formula, symmetry, case, method, remark, reflectivity at 589 nm [%], RI at 589 nm, Im(ñ) at 589 nm, RI at 193 nm, Im(ñ) at 193 nm
VWZr2C4, R-3m, cell parameters taken from VWTi2C4, DFT-PBEsol, -, 47.34, 3.100, 2.596, 2.308, 2.315
MoPt2Co, Cmcm, -, DFT-r2SCAN, doubtful, 62.79, 4.645, 4.250, 1.256, 2.306
YAu4Cu2, I4/mmm, -, DFT-PBEsol, -, 64.84, 1.948, 3.671, 1.032, 1.839
Mo2Al3, I4/mmm, under an applied pressure of 6 GPa, DFT-PBEsol, -, 56.17, 3.112, 3.390, 2.024, 2.952